Computed values

formula	space group	system	observed	theory	remark	result
strontium lead selenide Sr4PbSe5	#139	-	-	r²SCAN	-	ρ 5.157 g/cc; average nearest-neighbor distance ⟨d_NN⟩ 3.119 Å; cell length a 4.425 Å; length of lattice vector c 31.34 Å; Se-site bond length averaged over the 6 nearest neighbours 3.130 Å
MgVO2	C2/m	-	-	r²SCAN	-	Debye temperature from elastic constants 801.3 K
MgSnHfO4	Imma	-	-	WC	doubtful: it includes the strain energy of another functional's geometry	formation enthalpy -2.6 eV/atom
manganese iron lead fluoride Mn3FePb2F12	#5	-	-	LDA+U	-	calculated electronic band gap 1.8 eV
Ta8Ni3Pt intermetallic	#87	-	-	r2SCAN-L	doubtful: it includes the strain energy of another functional's geometry	total energy with respect to the P422-ordered phase 6.252 meV/atom
platinum oxide Pt3O4	#223	-0.5% uniaxial strain parallel to [001]	unstrained Pt3O4 (cubic): density = 12.3 g/cm³	r²SCAN	-	ρ 12.26 g/cc; average nearest-neighbor distance ⟨d_NN⟩ 1.981 Å; shortest O–neighbor distance in the first coordination shell 1.980 Å; first-shell O bond distance (max.) 1.983 Å; average Poisson strain 0.175 %
calcite-type FeBO3	-	+2% uniaxial strain parallel to [0001]	-	r²SCAN	-	average Poisson strain -0.403 %
titanium telluride Ti2Te3	#148	under biaxial strain of +3% in the (10-10) plane	-	HSE	-	volume per atom 26 Å³/atom
lead cadmium zinc selenide PbCd2ZnSe4	#1	-	-	HSE	-	formation enthalpy -0.6 eV/atom
potassium rhenium fluoride K2ReF6	#164	-	-	SevenNet-0+D3(BJ) (machine-learned potential)	-	elastic tensor component C44 10.89 GPa; Hill-averaged Poisson ratio 0.319; isotropic aggregate V_P 3.299 km s⁻¹; transverse wave speed c_T in a polycrystalline solid 1.700 km s⁻¹; Debye temperature from elastic constants 228.3 K
C12H18P2O5	#1	1.5 GPa	-	PET-OMat-S+D3(BJ) (machine-learned potential)	-	volume per atom 8 Å³/atom
cesium silver oxide CsAgO	#139	constrained to the CsAuO lattice	-	GGA-PBEsol	-	bulk modulus B 25 GPa